Calculated properties

r²SCAN+SOC gives electrons in YTa3O9 (P21/m) a Seebeck coefficient at 900 K (doping 1e+18 per cm³) of -734 μV/K, a Seebeck coefficient at 900 K (doping 1e+19 per cm³) of -536 μV/K, a Seebeck coefficient at 900 K (doping 1e+20 per cm³) of -339 μV/K and a Seebeck coefficient at 900 K (doping 1e+21 per cm³) of -153 μV/K. HSE06+SOC gives holes in cubic BaZrO3 (Pm-3m) a Seebeck coefficient at 900 K (doping 1e+18 per cm³) of 852 μV/K, a Seebeck coefficient at 900 K (doping 1e+19 per cm³) of 654 μV/K, a Seebeck coefficient at 900 K (doping 1e+20 per cm³) of 455 μV/K and a Seebeck coefficient at 900 K (doping 1e+21 per cm³) of 258 μV/K. r²SCAN+SOC predicts that n-type conduction in Tl$_{2}$GeS$_{3}$ (P-1) has a Seebeck coefficient at 900 K (doping 1e+18 per cm³) of -695 μV/K, a Seebeck coefficient at 900 K (doping 1e+19 per cm³) of -497 μV/K, a Seebeck coefficient at 900 K (doping 1e+20 per cm³) of -303 μV/K and a Seebeck coefficient at 900 K (doping 1e+21 per cm³) of -123 μV/K. r²SCAN+SOC gives holes in Ca2MgBiSb (Cmc21) (remark: The undoped crystal's own electrons and holes change the coefficient by 10 μV/K or more up to 10¹⁹ per cm³ at 600 K and up to 10¹⁹ at 900 K, and the second set's often at heavier doping and lower temperature too. Those values hang on the gap, and on giving electrons and holes the same relaxation time. r2SCAN usually makes a gap too narrow. HSE06 gives these bands a gap of 0.35 eV) a Seebeck coefficient at 900 K (doping 1e+18 per cm³) of 7 μV/K, a Seebeck coefficient at 900 K (doping 1e+19 per cm³) of 151 μV/K and a Seebeck coefficient at 900 K (doping 1e+20 per cm³) of 146 μV/K.